Simulation summary

We ran r²SCAN on ZrCuGeAs (P4/nmm) and found that its field gradient Vzz (As) is -19.8 ×10²¹ V/m², its field gradient's asymmetry (As) is 0.00, its quadrupole coupling size (As) is 149 MHz and its highest NQR line (As) is 74.4 MHz. When YPtAl2 (#63) is calculated with r²SCAN, the field gradient Vzz (Y) is -9.04 ×10²¹ V/m², the field gradient's asymmetry (Y) is 0.77, the field gradient Vzz (Al) is 2.16 ×10²¹ V/m², the field gradient's asymmetry (Al) is 0.14, the quadrupole coupling size (Al) is 7.64 MHz and the highest NQR line (Al) is 2.28 MHz. When Zr2Pd3Zn2 (#12) is calculated with r²SCAN, the field gradient Vzz (Zr) is 4.64 ×10²¹ V/m², the field gradient's asymmetry (Zr) is 0.76, the quadrupole coupling size (Zr) is 19.8 MHz, the highest NQR line (Zr) is 5.44 MHz, the field gradient Vzz (Zn) is -3.90 ×10²¹ V/m² and the field gradient's asymmetry (Zn) is 0.13. When BaSr(SeO3)2 (R-3) is calculated with r²SCAN, the field gradient Vzz (Ba) is 2.68 ×10²¹ V/m², the field gradient's asymmetry (Ba) is 0.00, the quadrupole coupling size (Ba) is 15.3 MHz, the highest NQR line (Ba) is 7.65 MHz, the field gradient Vzz (Sr) is -0.48 ×10²¹ V/m² and the field gradient's asymmetry (Sr) is 0.00. We ran r2SCAN+rVV10 on C8H24La2O20P4 (#2) and found that its field gradient Vzz (La) is -7.01 ×10²¹ V/m², its field gradient's asymmetry (La) is 0.40, its quadrupole coupling size (La) is 34.9 MHz and its highest NQR line (La) is 7.36 MHz. We ran r²SCAN on Ti3SnB (P63/mmc) and found that its field gradient Vzz (Ti) is 6.91 ×10²¹ V/m², its field gradient's asymmetry (Ti) is 0.57, its quadrupole coupling size (Ti) is 41.3 MHz, its highest NQR line (Ti) is 8.55 MHz, its field gradient Vzz (Sn) is -2.88 ×10²¹ V/m² and its field gradient's asymmetry (Sn) is 0.00. We ran r²SCAN on ScPd7P2 (#139) and found that its field gradient Vzz (Sc) is -0.12 ×10²¹ V/m², its field gradient's asymmetry (Sc) is 0.00, its quadrupole coupling size (Sc) is 0.663 MHz, its highest NQR line (Sc) is 0.142 MHz, its field gradient Vzz (P) is 1.00 ×10²¹ V/m² and its field gradient's asymmetry (P) is 0.00. When Y3Al (#221) is calculated with r²SCAN, the field gradient Vzz (Y) is 3.40 ×10²¹ V/m², the field gradient's asymmetry (Y) is 0.00 and the field gradient Vzz (Al) is 0.00 ×10²¹ V/m².